First-principles data

At the r2SCAN with HSE06 band edges level, Pt on Dy's site in Dy2O3 [Ia-3] (on the 24d site with 6 O neighbours at a mean 2.28 Å) (remark: a charge may not be stable; such peaks were too low in GaN) shows an emission peak if radiative (electron capture at charge 0) of 1.42 eV.
According to r2SCAN with HSE06 band edges, a gold substitutional on aluminum in ordered Ga0.75Al0.25P [P-43m, No. 215] (alloy with an ordered atomic arrangement) (remark: such peaks were too low in GaN) has an emission peak if radiative (hole capture at charge -2) of 1.07 eV.